orthorhombic Pb31OsSe32 (Fmm2, orthorhombic) by r²SCAN+rVV10 → net magnetic moment μ 0.00 μB/atom